DFT results

- N$_2$H$_4$* decomposition to 2 NH$_2$* on the (321) surface of molybdenum already carrying 2.4 cyclopentadienyl (Cp) groups per square nanometer, 1.67 nm² surface supercell: optB88-vdW//rev-vdW-DF2 (remark: the same calculation in rev-vdW-DF2 missed its lab check on clean surfaces' barriers; the layer rearranges into a lower form than its reference; the layer has a lower arrangement that the search missed) activation energy of the reverse reaction from the separately adsorbed products 3.52 eV
- HCOOH* dissociation to CHOH* and O* on Ru(0001) with 1.9 preadsorbed methylcyclopentadienyl groups per nm², 1.59 nm² surface supercell: RPBE//rev-vdW-DF2 (remark: an adsorbed state may be short-lived) activation energy of the reverse reaction from the separately adsorbed products 1.11 eV